Calculated properties

extra boron atom in an interstitial position near the (001) Si/SiO₂ boundary (atomistic model 2), 0.6 Å into the Si from interface 1, bonded to 2 O + 1 Si at charge +1, bonded to 2 O + 1 Si at charge -1 by TASK (remark: one site in one model; shallow levels aren't counted; includes a wider rearrangement of the stack) -> stable charge state q for EF = EV (Si) 1 e, q at EF = E_CBM of Si 0.00 e